First-principles data

HSE06 gives Ag replacing Hf in monoclinic hafnium(IV) oxide (net spin 0 μB at charge +1 and 1 μB at charge 0) (remark: one charge is never the lowest (negative U); the carrier changes its orbital on the way; one vibration describes it poorly; the host also self-traps holes; from an extrapolated curve; such barriers missed their lab check, and real ones can be far lower) a classical barrier for hole capture at charge state 0 (configuration-coordinate diagram) of 0.38 eV.